Computed values

| formula | case | functional | remark | difference of the Zr 3d binding energy from that of gaseous ZrF4 (the solid's counted from the Fermi level, and the gas's from the vacuum level) [eV] |
|---|---|---|---|---|
| orthorhombic Hf0.5Zr0.5O2 slab between the (111) surfaces of two TiN electrodes | Zr atom (bonded to 4 O at 2.08 to 2.23 Å, 1 H at 2.17 Å and 1 Ti at 3.06 Å; bonded to the added H; 2.8 Å into the orthorhombic Hf0.5Zr0.5O2 from the electrode's outer plane that the polarization points towards) at interstitial H (1.8 Å into the orthorhombic Hf0.5Zr0.5O2 from the electrode's outer plane that the polarization points towards) in a stack | PBEsol ΔSCF on r²SCAN geometries | atoms' shifts narrowly missed their lab check; one small model of the interface; the stack's own moments are left out; a final state screened by an electron from the metal, up to 1 eV under the poorly screened one; the oxide's binding energies are probably too high | -9.88 |